Calculated properties

Q: What does DD-PBE0 give for LiFeF6 (space group P312) (on the lattice of LiRuF6)?
A: The theoretical band gap is 5.33 eV.

Q: What does mBEEF give for LaRuIrB2 (space group I-4m2)?
A: The theoretical band gap is 0.00 eV.

Q: What does r2SCAN give for Cd3PClI2 (space group Pm)?
A: The theoretical band gap is 1.61 eV.

Task: estimate the HSE06 result for HfCu (space group P4/nmm).
Answer: theoretical band gap 0.00 eV

Q: What does evGW0@r2SCAN give for Cs2H2FBr3 (space group Fmm2)?
A: The theoretical band gap is 7.12 eV.

Task: estimate the DD-RSH-CAM result for Hf3SnO8 (space group P-43m) (with the lattice vectors of Hf3GeO8).
Answer: theoretical band gap 6.96 eV

Q: What does PBE0 give for Pb3Zn2Se2Te3 (space group R3m) (on the lattice of Hg3Zn2Se2Te3)?
A: The theoretical band gap is 1.26 eV.

Task: estimate the PBEsol result for SrTiGe (space group P4/nmm).
Answer: theoretical band gap 0.00 eV

Task: estimate the HSE06 result for MgZnSSe (space group Pmm2) (at p = 1 GPa).
Answer: theoretical band gap 3.24 eV

Task: estimate the r2SCAN result for Mn3CdTe4 (space group P-43m) (remark: not the ground state).
Answer: theoretical band gap 0.68 eV

Q: What does r2SCAN+SOC give for ZrCu3S4 (space group P-43m)?
A: The theoretical band gap is 0.00 eV.

Q: What does mTASK give for Cd2ZnS3 (space group P3m1)?
A: The theoretical band gap is 3.05 eV.

Q: What does HSE06 give for YNbSi (space group P4/nmm)?
A: The theoretical band gap is 0.00 eV.

Task: estimate the HSE06 result for MgCdTeS (space group Pm).
Answer: theoretical band gap 1.92 eV

Task: estimate the HSE06 result for Y3ScO6 (space group R-3).
Answer: theoretical band gap 6.23 eV

Q: What does HSE06 give for Al2B3P4As (space group R3m)?
A: The theoretical band gap is 1.05 eV.